{"compound": "In2GaAs2Sb", "space_group": "Imm2", "system": "(010) surface, 6.4 Å film", "method": "HSE06+D3(BJ)", "electron affinity χ [eV]": 4.08}
{"compound": "ordered KCl0.5Br0.5", "space_group": "R-3m", "system": "(11-20) surface, 6.6 Å film", "method": "PBE", "electron affinity χ [eV]": 1.69}
{"compound": "wurtzite MgTe", "system": "(10-10) surface, 12.0 Å film", "method": "LDA", "electron affinity χ [eV]": 3.77}
{"compound": "In3PAs2", "space_group": "Imm2", "system": "(010) surface, 19.2 Å film", "method": "optB88-vdW", "electron affinity χ [eV]": 4.63}
{"compound": "Ga2TeSe", "space_group": "P3m1", "system": "sheet, 1 layer", "method": "r²SCAN", "remark": "doubtful", "electron affinity χ [eV]": 4.02}
{"compound": "Al5P4As", "space_group": "I-4", "system": "(100) surface, 13.2 Å film", "method": "PBE", "electron affinity χ [eV]": 4.58}
{"compound": "BiSbI6", "space_group": "P312", "system": "2D sheet, 3 layers", "method": "HSE06@PBE", "electron affinity χ [eV]": 3.82}
{"compound": "θ-Al2O3", "space_group": "C2/m", "system": "(001) surface, 10.9 Å film", "lab value": "Al2O3 (phase not stated): electron affinity = 1 eV", "method": "LDA", "electron affinity χ [eV]": 4.21}
{"compound": "ordered MoS1.5Te0.25Se0.25", "system": "2D sheet", "method": "WC", "remark": "doubtful", "electron affinity χ [eV]": 4.25}
{"compound": "CdCl2-type CoCl2", "space_group": "R-3m", "system": "2D sheet, 2 layers", "method": "LAK", "electron affinity χ [eV]": 5.27}
{"compound": "ordered Ge0.5Si0.5O2", "space_group": "C2221", "system": "(110) surface, 15.0 Å film", "method": "vdW-DF-cx", "electron affinity χ [eV]": 3.88}
{"compound": "MgSiAs2", "space_group": "P3m1", "system": "(11-20) surface, 10.1 Å film", "method": "PBEsol", "electron affinity χ [eV]": 4.31}
{"compound": "zinc-blende CdSe", "space_group": "F-43m", "system": "(110) surface, 4.3 Å film", "lab value": "CdSe (P63mc): electron affinity = 4.95 eV (approximate value)", "method": "HSE06@PBE", "electron affinity χ [eV]": 3.54}
{"compound": "baddeleyite-type TiO2", "system": "(001) surface, 4.9 Å film", "lab value": "TiO2 (phase not stated): electron affinity = 4.1 eV (from conduction band minimum versus vacuum)", "method": "PBE", "electron affinity χ [eV]": 4.72}
{"compound": "layered hexagonal AlN", "space_group": "P63/mmc", "system": "(0001) surface, 8.4 Å film", "lab value": "AlN (phase not stated): electron affinity = 1.9 eV (clean surface, approximate)", "method": "PBE", "electron affinity χ [eV]": 2.12}
{"compound": "LiSr2ReO6", "space_group": "I4/m", "system": "(100) surface, 11.0 Å film", "method": "PBEsol", "electron affinity χ [eV]": 4.92}
{"compound": "KCu3S2", "space_group": "C2/m", "system": "(100) surface, 19.8 Å film", "method": "PBEsol", "electron affinity χ [eV]": 3.14}
{"compound": "BeCdSSe", "space_group": "R3m", "system": "(11-20) surface, 3.9 Å film", "method": "PBEsol", "electron affinity χ [eV]": 3.50}
{"compound": "CdCl2", "space_group": "R-3m", "system": "2D sheet, 1 layer", "method": "PBEsol+D3(BJ)", "electron affinity χ [eV]": 4.05}
{"compound": "MgZn2Se3", "space_group": "Imm2", "system": "(010) surface, 18.3 Å film", "method": "TPSS", "electron affinity χ [eV]": 3.96}
{"compound": "CdGeBr6", "system": "2D sheet", "method": "PBE", "electron affinity χ [eV]": 5.30}
{"compound": "Sc5InN6", "space_group": "C2/m", "system": "(100) surface, 14.3 Å film", "method": "optB88-vdW", "electron affinity χ [eV]": 3.46}
{"compound": "GaAl2As2Sb", "space_group": "P3m1", "system": "(11-20) surface, 8.3 Å film", "method": "LDA", "electron affinity χ [eV]": 4.38}
{"compound": "cristobalite-type GeO2", "space_group": "P41212", "system": "(001) surface, 11.0 Å film", "method": "LDA", "electron affinity χ [eV]": 5.73}